DFT results

Within GGA-PBEsol, Hf3 In1 Ti1 (space group Imm2, orthorhombic) is found to have an E_f of -0.1 eV per atom.
Cu1 Hf1 P2 (space group P4/nmm, tetragonal) was studied in MACE-MPA-0 (machine-learned potential), where its E_f equals -0.7 eV per atom.
Within r²SCAN, Hf2 S3 Sn1 Te3 (space group P3m1, trigonal) (remark: doubtful: it includes the strain energy of another functional's geometry) is found to have an E_f of -1.0 eV per atom.
Ge2 Mg2 O8 Sn1 (space group C2/m, monoclinic) was studied in GGA-PBEsol, where its E_f equals -2.0 eV per atom.